[r²SCAN+rVV10] W(110) (clean surface), reaction HfCpCl3 → Hf(C5H5)Cl2* + Cl* (HfCpCl3 = trichloro(cyclopentadienyl)hafnium) at a full inhibitor layer of butanethiol (bound by BuSH → C4H9S* + ½ H2; 6.1 per nm²), A = 1.48 nm² per cell (remark: not checked against measurements; from a constrained structure, not a true saddle; its electronic state is in doubt): transition-state energy (relative to the separated reactants) = 5.02 eV, activation barrier (from the adsorbed state) = 5.34 eV
[rev-vdW-DF2//r²SCAN+rVV10] Cu(100) (clean surface), reaction HfCp(NMe2)3 → Hf(NMe2)3* + C5H5* (HfCp(NMe2)3 = (cyclopentadienyl)tris(dimethylamido)hafnium), A = 1.01 nm² per cell (remark: r2SCAN+rVV10 missed its lab check on barriers; a higher saddle may lie on the way): transition-state energy (relative to the separated reactants) = -0.35 eV
[optB88-vdW//r²SCAN+rVV10] bare (100) face of TiN, reaction [C6H6N]* + WOCl4 → Cl* + [C6H6N]WOCl3 at a full inhibitor layer of aniline (bound by aniline → C6H6N* + ½ H2; 4.5 per nm²), A = 1.78 nm² per cell (remark: not checked against measurements; from a constrained structure, not a true saddle; the top may be a constrained point on the way into the layer): transition-state energy (relative to the separated reactants) = 0.76 eV
[r²SCAN+rVV10] a-Al₂O₃ with a surface OH coverage of 7.2 per nm², reaction O-H* + MoO2(acac)2 → O-MoO2(acac)* + Hacac (MoO2(acac)2 = bis(acetylacetonato)dioxomolybdenum) at a full inhibitor layer of aniline (bound by aniline + OH* → C6H6N* + H2O; 4.5 per nm²), less one molecule per cell,, A = 1.11 nm² per cell (remark: not checked against measurements; a higher saddle may lie on the way; one patch of a glass that a learned potential made; the slab has a lower form; the top may be a constrained point on the way into the layer): transition-state energy (relative to the separated reactants) = 2.69 eV
[HSE06-D3(BJ)//r²SCAN+rVV10] methylated a-SiO₂ (SiOCH model) with 2.8 Si-CH₃ and 1.4 OH per nm², reaction O-H* + AlHMe2 → O-AlHMe* + CH4 (AlHMe2 = hydridodimethylaluminium) at a full inhibitor layer of (dimethylamino)trimethylsilane (bound by SiMe3(NMe2) + H* → SiC3H9* + C2H7N; 0.7 per nm²), A = 1.45 nm² per cell (remark: not checked against measurements; one patch of a glass that a learned potential made; the slab may have a lower form): transition-state energy (relative to the separated reactants) = 0.64 eV, activation barrier (from the adsorbed state) = 1.53 eV, shift of the transition-state energy by the inhibitor (inhibited less uninhibited surface, each at its best site) = 1.26 eV, reaction energy (from the separated reactants to the adsorbed products) = -1.56 eV, reaction energy (from the separated reactants to the separated products) = -1.17 eV
[rev-vdW-DF2//r²SCAN+rVV10] bare cubic TaN(100), distorted, reaction Hf(NMe2)4 → Hf(NMe2)3* + NMe2* (Hf(NMe2)4 = tetrakis(dimethylamido)hafnium) at a full inhibitor layer of (dimethylamino)trimethylsilane (bound by SiMe3(NMe2) → SiC5H14N* + ½ H2; 1.9 per nm²), 1.54 nm² cell (remark: not checked against measurements; its electronic state is in doubt; the ideal slab's distortion is peculiar to this cell; the top is only an upper limit; the top may be a constrained point on the way into the layer; the top of the way in, as none of the reaction's own was located): transition-state energy (relative to the separated reactants) = 0.12 eV, shift of the transition-state energy by the inhibitor (inhibited less uninhibited surface, each at its best site) = 2.60 eV
[rev-vdW-DF2//r²SCAN+rVV10] Ru(0001) (clean surface), reaction Ta(NtBu)(NMe2)3 → C10H26N4Ta* + H* (by C-H scission; Ta(NtBu)(NMe2)3 = (tert-butylimido)tris(dimethylamido)tantalum) at a full inhibitor layer of butanethiol (bound by BuSH → C4H9S* + ½ H2; 5.7 per nm²), A = 1.57 nm² per cell (remark: not checked against measurements; a surface atom is drawn up, over an unknown barrier; from a constrained structure, not a true saddle): transition-state energy (relative to the separated reactants) = 5.05 eV, activation barrier (from the adsorbed state) = 5.70 eV, shift of the transition-state energy by the inhibitor (inhibited less uninhibited surface, each at its best site) = 7.83 eV
[optB88-vdW//r²SCAN+rVV10] a-HfO₂ surface covered with fluorine at 6.7 atoms/nm², reaction Ru(EtCp)2 → Ru(EtCp)* + EtCp* (Ru(EtCp)2 = bis(ethylcyclopentadienyl)ruthenium) at a full inhibitor layer of aniline (bound by aniline → aniline*; 3.3 per nm²), A = 1.19 nm² per cell (remark: not checked against measurements; from a constrained structure, not a true saddle; one patch of a glass that a learned potential made; the slab has a lower form): transition-state energy (relative to the separated reactants) = 3.44 eV, activation barrier (from the adsorbed state) = 4.52 eV